crystal; system; functional; remark; result
Pd migration along the Ti-terminated Cu(111)/TiN(111) coincidence interface; 4:3 surface unit cells, twist angle 30°, in-plane strain in TiN of -2.4% and -2.4%; PBEsol; "the same calculation in r2SCAN missed its lab check; an idealized interface; may depend on the cell's width"; "change in diffusion activation energy from bulk to boundary (direction of lowest activation energy) -0.47 eV; effective boundary activation energy with segregation, Qgb + E_seg, minus the bulk activation energy (lowest-Q direction) -0.74 eV"
Rh in place of one Si atom in the top plane of the Ru/Si-terminated CsCl-type RuSi(110) surface; -; r²SCAN+rVV10 on rescaled rev-vdW-DF2 geometries; the same calculation in rev-vdW-DF2 missed its lab check on pure metals; "formation energy of substitutional Rh on the Si site (referenced to the elemental solids) 1.99 eV; segregation energy relative to the equivalent site 4.2 Å below the surface (negative if this site is favored) -0.33 eV"
clean rutile TiO2(110) slab; ordered monolayer of the amine C4H11N (R-NH2 → RNH2*, R = butyl), grafting density 2.61 molecules/nm², 1 per simulation cell; rev-vdW-DF2; "this kind of calculation missed its lab check; sensitive to the slab's thickness; such changes were mostly too negative"; vacuum level shift ΔE_vac on coating, excluding band bending -1.98 eV
RhCl(CO)2 on Al/Rh-terminated RhAl(110) with 3.0 preadsorbed CH3CH(CH2)CH3 per nm²; supercell area of 1.01 nm²; optB88-vdW//rev-vdW-DF2; the same calculation in rev-vdW-DF2 missed its lab check on clean surfaces; surface binding energy of the adsorbate, Eb (negative if bound) -3.16 eV